Relaxed structures from a DFT study of these cases:
- a Si vacancy with added H near the interface of Si4O5N2 on Si(001)
- a Si vacancy near the interface of Si4O5N2 on Si(001)

They can include metastable forms and reference structures, such as a clean host or a free molecule. Learned potentials proposed many of the starting structures, and made any amorphous part.

A periodic cell (H7N22O54Si153, charge +1), relaxed in r2SCAN:
236
Lattice="11.5491 0 0 0 11.5491 0 -0.5436 -0.5228 28.8671" pbc="T T T"
O 10.91 7.306 0.174
O 3.289 11.345 0.325
O 0.384 11.37 0.309
Si 10.29 11.435 0.502
Si 9.295 3.856 0.576
O 5.13 6.034 0.594
Si 4.932 11.262 0.621
Si 2.192 3.564 0.653
Si 4.557 7.547 0.654
Si 5.193 3.289 0.829
Si 9.463 7.46 1.008
Si 2.255 7.606 1.014
Si 1.834 11.369 1.126
Si 9.545 1.805 1.82
O 5.526 8.082 1.852
Si 5.452 5.247 2.038
Si 1.775 5.54 2.019
Si 9.533 9.596 1.96
Si 5.466 1.465 2.141
Si 1.817 1.845 2.244
Si 9.361 5.531 2.235
Si 5.51 9.676 2.287
Si 1.798 9.439 2.382
Si 7.559 1.739 3.265
Si 11.329 1.885 3.427
Si 7.366 5.627 3.415
Si 11.383 5.578 3.434
Si 7.593 9.672 3.387
Si 3.626 5.578 3.506
Si 11.315 9.479 3.517
Si 3.677 1.745 3.638
Si 3.666 9.588 3.743
Si 7.457 3.671 4.731
Si 7.465 7.632 4.702
Si 11.329 -0.079 4.794
Si 7.549 -0.047 4.818
Si 11.325 7.522 4.816
Si 3.667 3.71 4.921
Si 11.339 3.733 4.882
Si 3.669 7.533 4.875
Si 3.61 -0.08 5.057
Si 9.368 7.559 6.135
Si 5.625 -0.098 6.226
Si 9.434 -0.083 6.199
Si 5.61 3.703 6.223
Si 9.353 3.734 6.174
Si 1.705 7.562 6.188
Si 5.609 7.583 6.188
Si 1.635 -0.087 6.261
Si 1.716 3.713 6.25
Si 1.671 9.502 7.54
Si 9.389 9.501 7.516
Si 1.689 1.808 7.622
Si 5.588 1.795 7.596
Si 9.4 1.82 7.574
Si 1.708 5.666 7.589
Si 5.606 5.66 7.563
Si 9.342 5.67 7.554
Si 5.576 9.509 7.557
Si 3.649 1.786 8.93
Si 11.313 1.81 8.948
Si 11.29 5.638 8.9
Si 3.666 5.683 8.935
Si 3.61 9.529 8.879
Si 7.483 9.525 8.933
Si 11.306 9.507 8.892
Si 7.485 1.795 8.961
Si 7.457 5.712 8.999
Si 11.266 7.585 10.223
Si 3.63 -0.137 10.294
Si 7.474 -0.132 10.345
Si 11.314 -0.132 10.288
Si 3.659 3.718 10.261
Si 7.498 3.734 10.274
Si 11.343 3.718 10.293
Si 3.603 7.651 10.289
Si 7.39 7.678 10.382
Si 1.702 -0.142 11.641
Si 1.748 3.663 11.633
Si 9.412 3.672 11.621
Si 5.58 3.783 11.615
Si 1.626 7.534 11.579
Si 9.386 7.637 11.629
Si 5.517 -0.082 11.71
Si 9.413 -0.129 11.688
Si 5.415 7.864 11.8
Si 9.451 5.644 12.842
Si 5.516 5.791 12.848
Si 1.699 5.6 12.944
Si 1.597 9.441 12.93
Si 5.577 1.864 12.993
Si 1.748 1.75 13.051
Si 9.441 1.787 13.06
Si 9.375 9.513 13.074
Si 5.44 9.837 13.446
H 2.792 9.33 13.812
Si 7.491 5.825 14.048
Si -0.245 5.431 14.252
Si 3.664 5.622 14.26
Si -0.174 1.689 14.433
Si 3.707 1.75 14.402
Si 7.481 1.752 14.389
Si -0.232 9.43 14.386
Si 7.533 9.701 14.568
Si 7.332 3.901 15.272
Si -0.139 7.366 15.508
Si 4.042 11.236 15.544
Si 7.558 7.594 15.597
Si 3.594 3.748 15.724
Si -0.097 -0.252 15.808
Si -0.298 3.588 15.815
Si 7.725 0.024 16.088
Si 3.754 7.066 16.117
Si 9.056 3.868 16.753
Si 5.598 4.412 16.796
Si 9.504 7.082 16.8
Si 1.97 -0.08 16.88
H 2.148 1.419 16.88
Si 1.68 4.296 17.044
Si 1.604 6.833 16.98
Si 5.89 6.788 17.008
Si 5.676 -0.085 17.287
N 9.304 5.426 17.426
Si 9.765 -0.054 17.476
O 8.299 2.759 17.762
O 5.412 10.069 18.179
O 6.016 3.91 18.327
O 1.337 7.809 18.261
N 5.674 1.303 18.407
N 9.81 7.62 18.429
O 10.261 1.128 18.52
O 2.005 3.648 18.512
O 9.529 10.22 18.457
Si 6.907 2.568 18.597
O 6.349 6.91 18.556
Si 9.739 5.992 18.966
Si 1.901 -0.128 19.294
Si 9.433 8.93 19.434
O 11.175 5.425 19.458
O 3.446 8.622 19.512
Si 4.471 9.893 19.521
N 3.606 -0.153 19.589
Si 1.84 8.335 19.706
Si 4.572 1.272 19.784
N 1.094 1.421 19.86
Si 7.2 7.041 19.942
Si 10.914 1.297 20.014
Si 1.959 2.981 20.001
N 7.845 8.649 20.019
O 7.422 2.3 20.095
N 8.533 5.9 20.146
N 1.229 9.954 20.051
N 3.516 2.48 20.548
O 1.412 7.052 20.692
O 7.586 -0.325 20.787
Si 0.484 5.657 20.828
O 10.418 9.008 20.771
O 5.445 9.658 20.787
O 10.645 -0.029 20.884
O 10.213 2.481 20.884
O 1.352 4.235 20.94
H 6.187 6.828 20.972
Si 7.046 9.724 21.07
Si 7.084 1.161 21.227
Si -0.055 10.181 21.185
N 5.402 1.124 21.335
Si 9.055 5.622 21.758
N 10.791 5.842 22.041
H 2.936 0.488 22.075
Si 3.912 1.581 22.068
O 8.663 4.125 22.219
Si 9.307 2.647 22.252
O 8.052 1.622 22.433
O 8.126 6.682 22.561
O 7.34 9.255 22.602
O 0.576 10.383 22.67
Si 7.25 7.803 23.328
O 5.66 7.422 23.371
O 3.973 2.035 23.631
O 10.226 2.432 23.551
Si 10.985 6.156 23.734
H 1.226 4.669 23.793
O 10.821 7.742 24.074
Si 1.032 10.893 24.174
N 0.881 5.456 24.327
O 3.241 8.089 24.336
O 2.54 -0.067 24.368
H 7.09 4.365 24.353
O 9.658 5.532 24.456
O 0.081 0.555 24.648
Si 4.721 7.51 24.691
Si 3.602 1.044 24.915
Si 10.508 1.67 24.947
N 7.853 7.746 24.928
N 0.891 9.484 25.126
N 7.121 4.95 25.176
Si 8.399 6.081 25.327
Si 10.918 8.758 25.347
O 4.935 0.281 25.425
O 4.611 6.025 25.373
O 9.8 9.919 25.434
Si 2.211 8.504 25.544
O 9.219 0.926 25.586
N 5.39 8.619 25.825
O 10.996 2.801 25.981
Si 1.36 5.555 25.985
Si 7.071 8.834 26.038
N 7.281 10.557 26.025
O 3.04 1.962 26.122
Si 5.741 5.144 26.172
O 1.82 7.084 26.224
Si 8.909 11.024 26.239
O 2.486 4.476 26.41
Si 5.944 -0.075 26.662
O 10.889 7.918 26.724
O 2.971 9.388 26.651
N 5.104 3.673 26.8
Si 3.41 3.289 27.018
N 0.013 5.263 27.026
N 8.879 6.155 26.952
Si 4.463 9.107 27.174
O 6.502 1.302 27.316
Si -0.395 3.623 27.357
O 6.297 6.038 27.421
Si 10.465 6.519 27.438
O 7.465 8.386 27.556
O 9.227 11.034 27.834
Si 6.085 2.757 27.935
N 5.101 10.547 27.886
Si 7.63 6.799 27.951
O 0.723 2.827 28.198
O 4.378 7.897 28.225
O 9.896 3.607 28.34
O 7.433 3.462 28.481
H 1.192 7.336 28.528
N 3.189 2.986 28.733

A periodic cell (H7N22O54Si153, charge +1), relaxed in r2SCAN:
236
Lattice="11.5491 0 0 0 11.5491 0 -0.5436 -0.5228 28.8671" pbc="T T T"
O 10.921 7.298 0.169
O 3.316 11.327 0.324
O 0.406 11.352 0.297
Si 10.311 11.419 0.492
Si 2.205 3.558 0.643
Si 9.305 3.847 0.567
O 5.159 6.028 0.59
Si 4.959 11.256 0.619
Si 4.582 7.539 0.65
Si 5.209 3.285 0.819
Si 9.474 7.45 1.004
Si 2.281 7.592 1.004
Si 1.857 11.352 1.113
Si 9.569 1.791 1.802
O 5.56 8.074 1.843
Si 5.481 5.238 2.031
Si 1.801 5.529 2.007
Si 9.561 9.583 1.955
Si 5.498 1.46 2.13
Si 1.848 1.829 2.222
Si 9.384 5.519 2.226
Si 5.545 9.667 2.281
Si 1.829 9.424 2.371
Si 7.596 1.724 3.255
Si 11.364 1.861 3.396
Si 7.397 5.61 3.412
Si 11.415 5.563 3.412
Si 7.628 9.657 3.384
Si 3.655 5.564 3.494
Si 11.348 9.458 3.504
Si 3.707 1.728 3.62
Si 3.698 9.571 3.733
Si 7.508 3.655 4.726
Si 7.508 7.614 4.698
Si 7.594 -0.06 4.811
Si 11.395 3.706 4.838
Si 11.367 7.5 4.798
Si 11.375 11.454 4.769
Si 3.708 3.691 4.902
Si 3.708 7.516 4.863
Si 3.651 11.454 5.043
Si 9.438 3.707 6.14
Si 9.422 7.532 6.125
Si 1.676 -0.106 6.242
Si 9.493 -0.097 6.18
Si 1.755 3.686 6.221
Si 5.653 3.677 6.202
Si 1.744 7.535 6.174
Si 5.651 7.559 6.174
Si 5.669 11.435 6.211
Si 5.66 5.629 7.539
Si 9.437 5.628 7.526
Si 1.72 9.481 7.516
Si 5.633 9.488 7.535
Si 9.46 9.484 7.49
Si 1.733 1.789 7.601
Si 5.636 1.776 7.583
Si 9.47 1.807 7.552
Si 1.756 5.63 7.564
Si 3.66 9.504 8.846
Si 3.687 1.77 8.909
Si 7.556 1.783 8.92
Si 11.376 1.801 8.949
Si 3.707 5.63 8.901
Si 7.553 5.615 8.925
Si 11.372 5.626 8.919
Si 7.56 9.495 8.889
Si 11.375 9.494 8.89
Si 3.687 7.604 10.22
Si 7.568 7.57 10.232
Si -0.186 -0.152 10.293
Si 3.683 -0.161 10.254
Si 7.555 -0.137 10.276
Si -0.167 3.704 10.305
Si 3.691 3.686 10.263
Si 7.519 3.687 10.281
Si -0.175 7.6 10.256
Si 5.629 7.638 11.543
Si 5.606 -0.123 11.602
Si 9.437 3.65 11.619
Si 1.782 3.669 11.647
Si 5.592 3.687 11.646
Si 1.78 7.54 11.632
Si 9.474 7.607 11.623
Si 1.786 -0.113 11.658
Si 9.459 -0.143 11.684
Si 9.48 5.62 12.842
Si 5.54 5.716 12.844
Si 1.553 9.489 12.914
Si 5.55 1.747 13.024
Si 1.751 5.598 12.98
Si 5.709 9.529 12.963
Si 1.745 1.77 13.082
Si 9.43 1.772 13.063
Si 9.426 9.498 13.064
H 4.436 9.459 13.721
Si 7.515 5.791 14.042
Si -0.223 5.438 14.259
Si 3.693 5.727 14.312
Si -0.2 1.705 14.445
Si 7.46 1.73 14.392
Si 3.667 1.713 14.464
Si -0.185 9.423 14.453
Si 7.534 9.638 14.52
Si 7.312 3.878 15.282
Si -0.15 7.352 15.55
Si 7.517 7.56 15.59
Si 3.582 3.798 15.732
Si -0.211 -0.221 15.837
Si -0.298 3.608 15.839
Si 3.673 -0.24 15.855
Si 3.7 7.419 16.027
Si 7.586 -0.011 16.068
Si 9.034 3.861 16.764
Si 5.586 4.437 16.799
Si 9.459 7.085 16.803
H 1.683 1.66 17.024
Si 5.798 6.809 16.985
Si 1.627 6.875 16.996
Si 1.722 0.159 17.062
Si 1.675 4.343 17.077
Si 5.544 -0.083 17.332
N 9.271 5.426 17.429
Si 9.645 -0.043 17.499
O 8.27 2.751 17.776
O 6.005 3.93 18.331
O 1.31 7.842 18.281
O 5.368 10.087 18.26
N 5.622 1.32 18.435
N 9.749 7.631 18.434
O 10.217 1.117 18.541
O 6.311 6.938 18.527
O 9.443 10.225 18.473
Si 6.87 2.577 18.61
O 1.967 3.682 18.552
Si 9.693 6.001 18.97
Si 1.825 -0.069 19.398
Si 9.364 8.933 19.447
O 11.134 5.447 19.466
N 3.542 -0.125 19.636
O 3.393 8.648 19.578
Si 4.412 9.919 19.591
Si 1.785 8.367 19.735
Si 4.521 1.3 19.809
Si 7.139 7.043 19.928
Si 10.845 1.319 20.049
N 1.025 1.476 19.967
Si 1.909 3.022 20.044
N 7.779 8.652 20.04
O 7.378 2.308 20.111
N 8.483 5.906 20.147
N 1.169 9.982 20.095
N 3.471 2.512 20.577
O 1.351 7.088 20.717
O 7.536 -0.314 20.808
Si 0.436 5.689 20.838
O 10.352 9.022 20.783
O 10.574 -0.012 20.915
O 10.125 2.504 20.894
O 5.389 9.681 20.855
O 1.314 4.281 20.976
H 6.126 6.807 20.955
Si 6.997 9.735 21.098
Si 7.033 1.173 21.246
Si -0.129 10.195 21.212
N 5.352 1.144 21.358
Si 9.009 5.634 21.759
N 10.743 5.855 22.044
H 2.881 0.526 22.103
Si 3.868 1.609 22.091
O 8.608 4.147 22.248
Si 9.243 2.665 22.274
O 7.989 1.641 22.46
O 8.096 6.699 22.565
O 7.321 9.275 22.628
O 0.509 10.392 22.696
Si 7.231 7.817 23.338
O 5.645 7.43 23.374
O 10.183 2.436 23.556
O 3.945 2.052 23.656
Si 10.963 6.16 23.733
H 1.228 4.693 23.764
O 10.808 7.746 24.076
Si 1.006 10.902 24.185
H 7.079 4.379 24.344
N 0.867 5.461 24.315
O 3.23 8.1 24.339
O 2.519 -0.066 24.376
O 9.646 5.534 24.465
O 0.068 0.573 24.663
Si 4.708 7.517 24.693
Si 3.584 1.042 24.925
N 7.841 7.749 24.936
Si 10.486 1.679 24.95
N 0.88 9.49 25.136
N 7.111 4.955 25.174
Si 8.387 6.085 25.33
Si 10.908 8.759 25.347
O 4.921 0.276 25.422
O 4.6 6.033 25.378
O 9.793 9.923 25.425
Si 2.201 8.511 25.547
O 9.204 0.931 25.597
N 5.382 8.624 25.826
O 10.98 2.811 25.979
Si 1.357 5.556 25.97
Si 7.063 8.835 26.045
N 7.277 10.556 26.025
O 3.033 1.953 26.142
Si 5.734 5.15 26.169
O 1.813 7.085 26.217
Si 8.904 11.022 26.237
O 2.484 4.475 26.398
Si 5.94 -0.075 26.653
O 10.879 7.923 26.726
O 2.963 9.389 26.66
N 5.103 3.675 26.792
Si 3.41 3.291 27.014
N 0.014 5.267 27.017
N 8.874 6.155 26.955
Si 4.458 9.11 27.174
O 6.502 1.303 27.3
Si -0.388 3.628 27.352
O 6.295 6.04 27.42
Si 10.464 6.518 27.431
O 7.457 8.386 27.564
O 9.236 11.018 27.829
Si 6.091 2.758 27.921
N 5.108 10.546 27.881
Si 7.628 6.799 27.953
O 0.737 2.832 28.186
O 4.382 7.899 28.225
O 9.912 3.612 28.346
O 7.446 3.453 28.467
H 1.216 7.321 28.519
N 3.202 2.99 28.73

A periodic cell (H7N22O54Si153, charge +1), relaxed in r2SCAN:
236
Lattice="11.5491 0 0 0 11.5491 0 -0.5436 -0.5228 28.8671" pbc="T T T"
O 10.91 7.303 0.172
O 3.294 11.343 0.328
O 0.386 11.365 0.306
Si 10.291 11.43 0.491
Si 2.195 3.555 0.64
Si 9.294 3.853 0.584
O 5.129 6.028 0.597
Si 4.937 11.254 0.62
Si 4.557 7.541 0.655
Si 5.199 3.281 0.825
Si 9.461 7.456 1.003
Si 2.255 7.603 1.01
Si 1.835 11.365 1.122
Si 9.546 1.798 1.82
O 5.523 8.075 1.858
Si 5.452 5.239 2.038
Si 1.774 5.534 2.007
Si 9.534 9.593 1.954
Si 5.473 1.459 2.143
Si 1.819 1.841 2.239
Si 9.355 5.53 2.237
Si 5.511 9.671 2.288
Si 1.8 9.436 2.38
Si 7.567 1.735 3.271
Si 11.331 1.878 3.424
Si 7.365 5.624 3.418
Si 11.384 5.572 3.423
Si 7.596 9.669 3.385
Si 3.623 5.573 3.499
Si 11.315 9.477 3.512
Si 3.68 1.741 3.634
Si 3.666 9.586 3.744
Si 7.466 3.674 4.739
Si 7.469 7.63 4.701
Si 7.554 -0.052 4.822
Si 11.332 -0.083 4.795
Si 11.33 7.516 4.804
Si 3.666 3.707 4.916
Si 11.344 3.731 4.875
Si 3.673 7.528 4.868
Si 3.613 -0.082 5.058
Si 9.379 7.549 6.127
Si 5.63 -0.098 6.228
Si 9.44 -0.088 6.207
Si 1.715 3.71 6.244
Si 5.61 3.706 6.215
Si 9.371 3.737 6.181
Si 1.709 7.553 6.177
Si 5.612 7.58 6.182
Si 1.638 -0.089 6.261
Si 1.684 9.491 7.527
Si 9.402 9.483 7.512
Si 1.685 1.809 7.62
Si 5.585 1.804 7.589
Si 9.395 1.819 7.579
Si 1.715 5.662 7.584
Si 5.612 5.659 7.557
Si 9.359 5.679 7.567
Si 5.588 9.503 7.553
Si 3.646 1.798 8.921
Si 11.316 5.642 8.921
Si 3.669 5.672 8.926
Si 3.619 9.518 8.868
Si 7.5 9.502 8.927
Si 11.33 9.488 8.887
Si 7.476 1.814 8.961
Si 11.313 1.819 8.951
Si 7.466 5.703 8.992
Si 11.293 -0.151 10.265
Si 3.645 -0.137 10.258
Si 7.478 -0.133 10.3
Si 3.654 3.722 10.268
Si 7.485 3.748 10.295
Si 11.329 3.724 10.307
Si 3.63 7.638 10.276
Si 11.293 7.602 10.266
Si 7.4 7.653 10.378
Si 1.721 -0.103 11.61
Si 1.736 3.678 11.633
Si 9.401 3.698 11.644
Si 5.561 3.789 11.64
Si 1.708 7.509 11.638
Si 9.392 7.628 11.64
Si 5.536 -0.133 11.664
Si 9.402 -0.109 11.663
Si 5.428 7.8 11.798
Si 1.418 9.495 12.812
Si 5.636 1.81 12.925
Si 9.441 5.662 12.896
Si 5.461 5.766 12.942
Si 1.754 1.766 13.04
Si 1.716 5.571 13.009
Si 9.281 9.537 13.023
Si 9.478 1.793 13.052
Si 5.371 9.763 13.36
Si 7.464 5.803 14.094
Si 3.769 1.614 14.282
Si 7.519 1.697 14.346
Si -0.234 5.498 14.299
Si 3.623 5.498 14.392
Si 11.227 9.508 14.36
Si -0.142 1.775 14.454
Si 7.441 9.624 14.575
Si 7.462 3.819 15.248
Si 11.216 7.477 15.492
Si 3.96 11.215 15.534
Si 3.802 3.494 15.636
Si 7.303 7.538 15.68
Si -0.12 -0.18 15.795
Si -0.124 3.688 15.873
Si 7.697 -0.023 16.049
H 2.023 9.272 16.288
Si 3.253 6.401 16.556
Si 5.746 4.287 16.746
Si 9.167 3.846 16.755
Si 9.322 7.1 16.812
Si 1.557 7.934 16.751
Si 1.938 -0.014 16.891
H 2.112 1.49 16.895
Si 2.071 4.208 16.992
Si 5.61 6.601 17.084
Si 5.659 -0.115 17.264
N 9.269 5.426 17.414
Si 9.743 -0.053 17.474
O 8.385 2.71 17.731
O 5.377 10.045 18.149
O 6.107 3.834 18.315
O 1.107 8.05 18.314
N 5.708 1.259 18.391
N 9.736 7.623 18.419
O 9.48 10.223 18.447
O 10.291 1.109 18.517
O 2.15 3.642 18.522
Si 6.989 2.496 18.567
O 6.272 6.805 18.572
Si 9.725 5.995 18.949
Si 1.895 -0.08 19.325
O 11.167 5.445 19.435
Si 9.382 8.932 19.429
O 3.377 8.654 19.469
Si 4.437 9.895 19.495
N 3.61 -0.13 19.569
Si 1.769 8.419 19.733
Si 4.603 1.275 19.774
N 1.102 1.468 19.873
Si 7.159 6.987 19.924
Si 10.923 1.336 20.013
Si 2.006 3.007 20.008
N 7.795 8.608 20.003
O 7.509 2.203 20.056
N 8.524 5.876 20.139
N 1.231 10.043 20.145
N 3.547 2.474 20.572
O 1.382 7.095 20.672
Si 0.479 5.681 20.799
O 10.385 9.058 20.752
O 5.404 9.643 20.765
O 7.591 11.162 20.798
O 10.617 0.033 20.908
O 10.228 2.532 20.871
O 1.375 4.274 20.911
H 6.183 6.786 20.993
Si 7.004 9.678 21.061
Si 7.124 1.113 21.216
Si -0.105 10.235 21.212
N 5.442 1.121 21.32
Si 9.051 5.607 21.747
N 10.79 5.837 22.028
H 2.999 0.443 22.073
Si 3.951 1.558 22.066
Si 9.322 2.645 22.245
O 8.66 4.115 22.234
O 8.087 1.594 22.418
O 8.127 6.66 22.566
O 7.296 9.22 22.596
O 0.482 10.407 22.72
Si 7.236 7.771 23.324
O 5.649 7.38 23.379
O 10.245 2.415 23.541
O 3.994 2.014 23.631
Si 10.986 6.149 23.723
H 1.272 4.703 23.769
O 10.821 7.735 24.069
Si 1.009 10.9 24.202
H 7.086 4.36 24.348
N 0.881 5.452 24.326
O 3.236 8.076 24.343
O 2.526 -0.07 24.362
O 9.667 5.524 24.46
O 0.089 0.567 24.721
Si 4.713 7.491 24.696
Si 3.6 1.029 24.91
N 7.849 7.732 24.923
Si 10.493 1.673 24.955
N 0.889 9.479 25.139
N 7.122 4.94 25.175
Si 8.402 6.069 25.323
Si 10.914 8.749 25.341
O 4.924 0.257 25.428
O 4.604 6.01 25.388
O 9.797 9.913 25.426
Si 2.208 8.497 25.55
O 9.196 0.92 25.57
N 5.388 8.604 25.824
O 10.942 2.815 25.994
Si 1.361 5.549 25.982
Si 7.07 8.82 26.031
N 7.278 10.543 26.022
O 3.042 1.954 26.116
Si 5.744 5.133 26.173
O 1.82 7.077 26.233
Si 8.904 11.017 26.227
O 2.486 4.468 26.41
Si 5.942 -0.09 26.659
O 10.88 7.914 26.721
O 2.973 9.381 26.656
N 5.107 3.661 26.798
Si 3.412 3.28 27.011
N 0.017 5.262 27.029
N 8.879 6.142 26.951
Si 4.465 9.096 27.173
O 6.499 1.288 27.312
Si -0.399 3.627 27.365
O 6.298 6.023 27.426
Si 10.464 6.514 27.434
O 7.465 8.375 27.55
O 9.229 11.034 27.824
Si 6.091 2.745 27.929
Si 7.631 6.789 27.946
N 5.105 10.534 27.889
O 0.731 2.819 28.181
O 4.382 7.888 28.228
O 9.92 3.625 28.385
O 7.448 3.442 28.465
H 1.192 7.343 28.526
N 3.195 2.975 28.729

A periodic cell (H7N22O54Si153, charge +1), relaxed in r2SCAN:
236
Lattice="11.5491 0 0 0 11.5491 0 -0.5436 -0.5228 28.8671" pbc="T T T"
O 10.911 7.302 0.17
O 0.39 11.376 0.312
O 3.297 11.353 0.331
Si 10.295 11.435 0.502
Si 9.296 3.855 0.571
O 5.133 6.037 0.599
Si 4.94 11.264 0.621
Si 2.194 3.567 0.655
Si 4.563 7.551 0.657
Si 5.192 3.289 0.829
Si 9.465 7.462 1.004
Si 2.261 7.611 1.014
Si 1.84 11.376 1.129
Si 9.551 1.808 1.821
O 5.532 8.085 1.857
Si 5.458 5.248 2.039
Si 1.783 5.546 2.019
Si 9.542 9.598 1.959
Si 5.476 1.468 2.146
Si 1.825 1.851 2.249
Si 9.369 5.533 2.23
Si 5.519 9.68 2.288
Si 1.807 9.444 2.383
Si 7.572 1.747 3.271
Si 11.335 1.891 3.427
Si 7.377 5.63 3.415
Si 11.391 5.586 3.43
Si 7.604 9.678 3.387
Si 3.635 5.584 3.507
Si 11.324 9.486 3.516
Si 3.687 1.75 3.641
Si 3.675 9.594 3.744
Si 7.475 3.683 4.741
Si 7.478 7.638 4.702
Si 11.339 -0.072 4.794
Si 7.562 -0.042 4.821
Si 11.335 7.529 4.813
Si 3.679 3.717 4.923
Si 11.353 3.743 4.879
Si 3.681 7.54 4.874
Si 3.622 -0.075 5.06
Si 9.384 7.569 6.137
Si 5.639 -0.091 6.227
Si 9.449 -0.072 6.203
Si 1.726 3.722 6.247
Si 5.625 3.712 6.225
Si 9.38 3.752 6.184
Si 1.716 7.567 6.184
Si 5.622 7.589 6.186
Si 1.645 -0.078 6.26
Si 1.686 9.508 7.532
Si 9.403 9.51 7.519
Si 1.701 1.819 7.619
Si 5.604 1.803 7.595
Si 9.415 1.832 7.578
Si 1.723 5.674 7.588
Si 5.623 5.67 7.563
Si 9.364 5.694 7.571
Si 5.594 9.514 7.556
Si 3.66 1.805 8.922
Si 3.678 5.684 8.929
Si 11.323 5.654 8.922
Si 3.623 9.536 8.87
Si 7.5 9.529 8.937
Si 11.332 9.515 8.895
Si 7.502 1.812 8.961
Si 11.333 1.83 8.952
Si 7.475 5.72 9.002
Si 3.656 -0.123 10.27
Si 7.492 -0.117 10.332
Si 11.31 -0.127 10.284
Si 3.668 3.729 10.265
Si 7.499 3.748 10.281
Si 11.348 3.734 10.306
Si 11.289 7.618 10.256
Si 3.637 7.655 10.274
Si 7.411 7.682 10.384
Si 1.74 -0.082 11.636
Si 1.754 3.693 11.634
Si 9.411 3.674 11.626
Si 5.582 3.806 11.626
Si 1.701 7.528 11.618
Si 9.403 7.625 11.649
Si 5.537 -0.057 11.687
Si 9.425 -0.135 11.695
Si 5.436 7.851 11.79
Si 1.456 9.499 12.824
Si 9.44 5.633 12.865
Si 5.492 5.798 12.884
Si 5.576 1.881 12.988
Si 1.722 5.598 12.992
Si 1.744 1.795 13.063
Si 9.435 1.781 13.057
Si 9.378 9.506 13.077
Si 5.416 9.841 13.365
Si 7.477 5.809 14.071
Si -0.249 5.42 14.26
Si 3.662 5.682 14.343
Si -0.185 1.695 14.43
Si 7.48 1.738 14.379
Si 3.705 1.814 14.401
Si -0.202 9.403 14.45
Si 7.499 9.657 14.578
Si 7.312 3.867 15.284
Si 3.968 -0.249 15.519
Si -0.138 7.326 15.551
Si 7.487 7.56 15.641
H 3.605 8.726 15.587
Si -0.121 -0.236 15.812
Si -0.292 3.575 15.834
Si 3.594 3.786 15.753
Si 7.691 0 16.069
Si 3.688 7.319 16.072
Si 9.05 3.844 16.745
Si 5.615 4.395 16.815
Si 9.466 7.066 16.798
Si 1.938 -0.064 16.892
H 2.101 1.436 16.898
Si 5.779 6.733 17.02
Si 1.617 6.769 17.008
Si 1.664 4.294 17.07
Si 5.641 -0.1 17.272
N 9.287 5.404 17.421
Si 9.732 -0.073 17.482
O 8.297 2.719 17.747
O 5.364 10.053 18.149
O 1.306 7.764 18.278
N 5.656 1.278 18.399
O 6.032 3.885 18.352
N 9.792 7.597 18.426
O 10.245 1.099 18.526
O 1.986 3.612 18.527
O 9.509 10.193 18.451
Si 6.906 2.537 18.59
O 6.288 6.901 18.566
Si 9.721 5.97 18.962
Si 1.882 -0.145 19.306
Si 9.413 8.902 19.432
O 11.154 5.401 19.464
O 3.421 8.604 19.51
Si 4.446 9.872 19.509
N 3.588 -0.171 19.59
Si 1.816 8.308 19.707
Si 4.557 1.253 19.781
N 1.074 1.395 19.877
Si 7.166 7.015 19.926
Si 10.895 1.273 20.023
Si 1.94 2.958 20.013
N 7.824 8.622 20.011
N 1.208 9.933 20.05
O 7.431 2.251 20.081
N 8.511 5.881 20.141
N 3.5 2.456 20.556
O 1.394 7.032 20.709
O 7.578 -0.355 20.789
Si 0.466 5.636 20.831
O 10.398 8.987 20.77
O 5.43 9.641 20.767
O 10.62 -0.052 20.892
O 10.198 2.461 20.889
O 1.333 4.213 20.953
H 6.179 6.806 20.984
Si 7.029 9.697 21.06
Si 7.077 1.132 21.224
Si -0.076 10.159 21.184
N 5.395 1.107 21.33
Si 9.034 5.604 21.75
N 10.77 5.823 22.042
H 2.939 0.458 22.083
Si 3.906 1.559 22.067
O 8.643 4.108 22.218
Si 9.289 2.631 22.253
O 8.039 1.6 22.434
O 8.115 6.658 22.572
O 7.319 9.233 22.595
O 0.565 10.362 22.669
Si 7.237 7.785 23.324
O 5.648 7.403 23.376
O 3.965 2.021 23.63
O 10.207 2.427 23.555
Si 10.972 6.145 23.73
H 1.24 4.684 23.778
O 10.807 7.733 24.07
Si 1.023 10.88 24.167
N 0.873 5.453 24.324
O 3.233 8.084 24.341
O 2.531 -0.079 24.374
H 7.079 4.363 24.355
O 9.654 5.52 24.468
O 0.072 0.544 24.635
Si 4.712 7.504 24.695
Si 3.594 1.033 24.914
Si 10.505 1.662 24.944
N 7.843 7.739 24.926
N 0.884 9.475 25.127
N 7.112 4.945 25.18
Si 8.391 6.075 25.327
Si 10.909 8.747 25.342
O 4.929 0.274 25.425
O 4.601 6.023 25.386
O 9.794 9.911 25.434
Si 2.203 8.497 25.548
O 9.219 0.921 25.595
N 5.384 8.618 25.824
O 11.008 2.786 25.98
Si 1.354 5.548 25.98
Si 7.066 8.831 26.034
N 7.279 10.554 26.026
O 3.038 1.953 26.125
Si 5.735 5.142 26.176
O 1.817 7.076 26.229
Si 8.907 11.017 26.24
O 2.479 4.468 26.408
Si 5.943 -0.077 26.659
O 10.883 7.91 26.72
O 2.963 9.381 26.658
N 5.099 3.67 26.802
Si 3.406 3.283 27.015
N 0.008 5.256 27.023
N 8.871 6.15 26.954
Si 4.459 9.107 27.173
O 6.501 1.3 27.314
Si -0.396 3.615 27.352
O 6.292 6.034 27.427
Si 10.46 6.511 27.433
O 7.46 8.384 27.553
O 9.227 11.026 27.836
Si 6.082 2.754 27.933
Si 7.625 6.798 27.95
N 5.1 10.547 27.885
O 0.718 2.827 28.208
O 4.384 7.901 28.23
O 9.887 3.594 28.326
O 7.426 3.461 28.489
H 1.195 7.342 28.53
N 3.188 2.985 28.734
